{"formula": "rock-salt GaP", "sg": "Fm-3m", "xc": "PBE", "near-Fermi-level density of states (DOS, window half-width ≈ 0.2 eV) [states/eV per atom]": 0.531, "Fermi velocity averaged over the Fermi surface [10⁵ m/s]": 8.179}